* YScMgRu in P4mm: r2SCAN V_zz(Mg) -0.29 ×10²¹ V/m², EFG asymmetry parameter η at the Mg site 0.00, Mg quadrupolar coupling constant C_Q (absolute value) 1.38 MHz, maximum magnesium nuclear quadrupole resonance (NQR) frequency 0.413 MHz, V_zz(Ru) 4.07 ×10²¹ V/m², EFG asymmetry parameter η at the Ru site 0.00
* PdTe2Se4 in Cmmm: r2SCAN+rVV10 V_zz(Te) 13.2 ×10²¹ V/m², EFG asymmetry parameter η at the Te site 0.65
* copper nickel aluminum sulfide (Cu2NiAlS4) in C2, #5: r2SCAN V_zz(Ni) 5.51 ×10²¹ V/m², EFG asymmetry parameter η at the Ni site 0.45, Ni quadrupolar coupling constant C_Q (absolute value) 21.6 MHz, maximum nickel nuclear quadrupole resonance (NQR) frequency 11.1 MHz
* YHgPb2 intermetallic in P4/mmm, #123: r2SCAN V_zz(Y) -0.30 ×10²¹ V/m², EFG asymmetry parameter η at the Y site 0.00, V_zz(Pb) 50.6 ×10²¹ V/m², EFG asymmetry parameter η at the Pb site 0.16
* Zr6PdGa in Pm-3: r2SCAN V_zz(Zr) 12.5 ×10²¹ V/m², EFG asymmetry parameter η at the Zr site 0.37, Zr quadrupolar coupling constant C_Q (absolute value) 53.2 MHz, maximum zirconium nuclear quadrupole resonance (NQR) frequency 15.6 MHz, V_zz(Pd) 0.00 ×10²¹ V/m², V_zz(Ga) 0.00 ×10²¹ V/m²
* NaLiRhO3 in C2/m: r2SCAN V_zz(Na) -0.64 ×10²¹ V/m², EFG asymmetry parameter η at the Na site 0.33, Na quadrupolar coupling constant C_Q (absolute value) 1.62 MHz, maximum sodium nuclear quadrupole resonance (NQR) frequency 0.824 MHz, V_zz(Rh) 4.36 ×10²¹ V/m², EFG asymmetry parameter η at the Rh site 0.76
* indium vanadium iodide (InVI4) in C2/m, #12: r2SCAN+U+rVV10 V_zz(In) -2.29 ×10²¹ V/m², EFG asymmetry parameter η at the In site 0.42, In quadrupolar coupling constant C_Q (absolute value) 42.7 MHz, maximum indium nuclear quadrupole resonance (NQR) frequency 7.01 MHz, V_zz(V) 0.46 ×10²¹ V/m², EFG asymmetry parameter η at the V site 0.04
* Nb4InC2N in P-6m2: r2SCAN V_zz(N) -0.29 ×10²¹ V/m², EFG asymmetry parameter η at the N site 0.00, N quadrupolar coupling constant C_Q (absolute value) 0.144 MHz, maximum nitrogen nuclear quadrupole resonance (NQR) frequency 0.108 MHz